Computed values

Ag2Sn2Ge3P6 (space group I-42m) by r2SCAN -> computed band gap 0.2 eV